Computed values

| crystal | symmetry | case | functional | remark | result |
|---|---|---|---|---|---|
| hafnium tin oxide (Hf$_3$SnO$_8$) | P2, no. 3 | Sn interstitial ($\mathrm{Sn_{i}}$) | r2SCAN with HSE06 band edges | further charges may be stable | zero phonon line (hole capture at charge +2) 2.86 eV; relaxation energy (hole capture at charge +2) 1.24 eV; mean phonon energy (hole capture at charge +2) 60 meV; lower bound on the Huang Rhys factor (hole capture at charge +2) 20.8; classical barrier to nonradiative capture (hole capture at charge +2) 0.53 eV; emission peak if radiative (hole capture at charge +2) 1.62 eV |
| Sm(IO$_3$)$_3$ | P2$_1$/c, no. 14 | N substituting for O ($\mathrm{N_{O}}$), 4e Wyckoff site, (x, y, z) = (0.36, 0.66, 0.05) | r2SCAN with HSE06 band edges | - | zero phonon line (hole capture at charge -1) 2.76 eV; relaxation energy (hole capture at charge -1) 1.36 eV; emission peak if radiative (hole capture at charge -1) 1.40 eV; emission width at 300 K (hole capture at charge -1) 0.67 eV |